Simulation summary

crystal	symmetry	system	method	remark	result
electron-impact fragmentation of CHFClI gas into the cation CHFCl⁺ and the atomic anion I⁻	-	-	ωB97M-V//ωB97X-D3(BJ)	not checked against measurements	thermodynamic energy threshold E_thr at 0 K 7.41 eV
Si(111)–Si3N4 interface	-	N atom (bonded to 1 H at 1.01 Å and 2 Si at 1.69 to 1.76 Å; 1.1 Å into the amorphous Si3N4 from the interface) in a stack	HSE06	one small model of the interface	N IAO charge (ground state) -1.00 e
electron-impact fragmentation of SnCl2(AsH3) gas into the cation SnCl(AsH3)⁺ and the atomic anion Cl⁻	-	-	CCSD(T)//ωB97X-D3(BJ)	not checked against measurements	thermodynamic energy threshold E_thr at 0 K 6.85 eV
reaction RuO(OH)(g) + e⁻ → RuO⁺(g) + OH(g) + 2e⁻	-	-	r2SCAN-D4//ωB97X-D3(BJ)	not checked against measurements; a ground state's spin is unsure	thermodynamic energy threshold E_thr at 0 K 12.68 eV
4H-CSi	-	vacancy–vacancy complex (V_{C}–V_{C}), 4H polytype, charge +1, spin 1/2, on the hexagonal site of C and the quasi-cubic site of C, about Cs symmetry, nucleus: Si with 4 C at 1.88 to 1.92 Å, 3.09 Å from the atom with the most spin, mean of 2 alike	HSE06	the isotropic part lacks core polarization	²⁹Si HFC A_xx (principal value of smallest magnitude) -6.67 MHz; ²⁹Si principal hyperfine coupling constant (intermediate in magnitude) -6.72 MHz; ²⁹Si principal hyperfine coupling constant of largest magnitude -9.66 MHz
isolated He⁰–Co⁰ atom pair	-	lowest-energy state found, μ > 0 for Co(δ+) polarity	scalar-relativistic r2SCAN	-	dipole moment with the atoms 0.05 Å apart 0.66 D; dipole moment with the atoms 0.07 Å apart 0.80 D; dipole moment with the atoms 0.1 Å apart 0.83 D; dipole moment with the atoms 0.125 Å apart 0.83 D; dipole moment with the atoms 0.15 Å apart 1.15 D; dipole moment with the atoms 0.2 Å apart 1.23 D
LiF(100) facet	-	reaction Li* + F* + Al(CH3)3(g) → Li(CH3)* + AlF(CH3)2(g) at a top Li atom (originally bonded to 5 F), A = 1.18 nm² per surface cell	rev-vdW-DF2//r2SCAN+rVV10	not checked against measurements	ΔE_uptake of the ligand 1.48 eV
isolated Rb⁰–W⁰ atom pair	-	zero of energy at infinitely separated atoms, lowest electronic state obtained	scalar-relativistic CCSD(T)	not checked against measurements	E_int at R = 0.6 Å 1682.3 eV; E_int at R = 0.7 Å 952.6 eV; E_int at R = 0.8 Å 574.3 eV; E_int at R = 0.9 Å 358.0 eV; E_int at R = 1 Å 227.5 eV
α-quartz O2Si	P3_221, No. 154	N interstitial defect (N_{i}), charge -2, spin 1/2, about C1 symmetry, nucleus: O with 2 Si at 1.58 to 1.74 Å, 2.57 Å from the atom with the most spin	HSE06	this charge is never the stable one	¹⁷O hyperfine coupling (A_xx + A_yy + A_zz)/3 2.14 MHz; anisotropic ¹⁷O hyperfine coupling constant b (A∥ = a + 2b) -1.34 MHz; ¹⁷O nuclear quadrupole coupling e²Qq/h -4.86 MHz; electric field gradient asymmetry parameter 0.54; ∫(ρ↑ − ρ↓) dV over the atom's Voronoi cell 0.004 electrons; PAW-sphere p spin population of the atom 0.004 electrons
amorphous Al2O3 with 7.2 OH/nm²	-	full inhibitor layer of phenol (bound by phenol + OH* → C6H5O* + H2O), 1.11 nm² periodic slab, molecular surface concentration 3.6 nm⁻²	r2SCAN+rVV10	one patch of a glass that a learned potential made; the slab has a lower form	E_HOMO − E_vac of the slab -5.43 eV; lowest unoccupied level of the slab relative to vacuum -2.48 eV
gaseous NiH	-	name: nickel monohydride	ωB97M-V//ωB97X-D3(BJ)	-	Ni 3d component of the MO emptied upon vertical ionization 52 %; Ni 4s component of the MO emptied upon vertical ionization 42 %; H 1s component of the MO emptied upon vertical ionization 6 %; hole-orbital RMS radius (vertical ionisation) 1.3 angstrom
gaseous AuMe3(OH2)	-	-	PBE0-D3(BJ)	-	min. d(Au-C) (central atom–ligand) 2.007 angstrom; largest Au-C separation between central Au and a ligand C 2.097 angstrom; R(Au-O), central atom-ligand 2.240 angstrom; IAO charge on the central Au 0.96 e; Bader charge of the central Au atom 0.50 e